{"compound": "orthorhombic TiIrSi2", "space_group": "Pmn21", "method": "PET-OMat-S (machine-learned potential)", "formation energy [eV/atom]": -0.6}
{"compound": "rhombohedral In3Al4P4Sb3", "space_group": "R3m", "method": "rMS-RPBEl", "remark": "doubtful: it includes the strain energy of another functional's geometry", "formation energy [eV/atom]": -0.2}
{"compound": "MgZn3STe2Se", "space_group": "Pmm2", "method": "r²SCAN", "mean interatomic distance between tellurium and its 4 nearest neighbouring atoms [Å]": 2.647}
{"compound": "orthorhombic Sb3GaN2As2", "space_group": "Cmm2", "method": "PET-OMat-S (machine-learned potential)", "formation energy [eV/atom]": 0.4}
{"compound": "tetragonal V2CuAl", "space_group": "P4/mmm", "method": "AM05", "formation energy [eV/atom]": -0.1}
{"compound": "trigonal CrCdInF6", "space_group": "P312", "system": "lattice fixed to that of MoCdInF6", "method": "r²SCAN", "remark": "doubtful: two programs disagree under PBEsol", "maximum local spin moment [μ_B]": 2.577}
{"compound": "tetragonal CuGaGe", "space_group": "P4/nmm", "method": "PBEsol", "B0 [GPa]": 91}
{"compound": "rhombohedral SnPS3", "space_group": "R-3", "system": "[11-20] axis strained uniaxially by -3%", "method": "r2SCAN+rVV10", "remark": "doubtful: the cells may differ in a second way, such as a distortion that only some of them made, so their differences needn't come from the stated change", "c-axis length [Å]": 19.30, "volumetric mass density [g/cm^3]": 3.359, "average distance from each atom to its closest neighbor [Å]": 2.171, "minimum first-shell distance around P [Å]": 1.991, "maximum first-shell P–neighbour separation r_max [Å]": 2.220, "average strain perpendicular to the loading direction [%]": 2.291, "measured": "unstrained SnPS3 (Pc): density = 3.56 g/cm³"}